First-principles data

The reaction GeCl2(g) → GeCl2* (addition to dangling bonds; the Ge atom bridges the two sites) at the two atoms of one dimer (bare Ge and bare Ge) on hydrogen-passivated (2×1) reconstruction of the germanium (001) surface, outside the reaction site (surface supercell of 2.56 nm²) was studied in r²SCAN+rVV10, where its length of the new Ge-Ge bond in the product (shorter of two) equals 2.44 Å and its length of the new Ge-Ge bond in the product (longer of two) equals 2.45 Å.